With r2SCAN0, we obtain for a C_N center in SrTaNO2 (I4cm, #108) (1-in-8 replacement) (remark: doubtful) a calculated widest band gap in the vicinity of the Fermi level of 2.175 eV. Experiment gives undoped SrTaNO2 (I4/mcm) a band gap of 2.1 eV.
With AM05, we obtain for FeAl3Si2 (I4cm, #108) a density of states N(E) averaged over approximately E_F ± 0.4 eV of 0.245 states/eV per atom.
Calculations on a sheet of InGaS3 (Cmc21) (2 layers) with r2SCAN+D3(BJ) yield an energy of cleavage of 0.3 J/m2.
Calculations on an Al_Sn center (site 2 of 2) in SnSi2Ge3 (Pmm2, #25) (1-in-8 replacement) with OFR2 yield a calculated gap between the highest occupied and lowest unoccupied levels of 0.000 eV.
With BEEF-vdW, we obtain for a (101) slab of Nb3B2 (P4/mbm, #127) (d_slab = 5.8 Å) (remark: doubtful: it includes the strain energy of another functional's geometry) a γ_surf of 3.4 J/m2.
With DFT-PBEsol, we obtain for Nb2WRh3Al6 (Cmmm) an isotropic aggregate V_P of 6.058 km/s, a polycrystalline transverse sound velocity of 3.195 km/s and a θ_D from elastic constants of 435.9 K.
With DFT (LDA), we obtain for an O_N center (site 2 of 4) in Ga2Al5N7 (Imm2, #44) (x_O = 7.14%) (remark: doubtful) a net spin magnetic moment per cell of 0.000 Bohr magnetons and a highest spin moment of any atom of 0.000 Bohr magnetons.
With DFT-PBEsol, we obtain for the (110) surface of ScCu2Al (Fm-3m) (6.5 Å film) a γ_surf of 1.7 J/m2.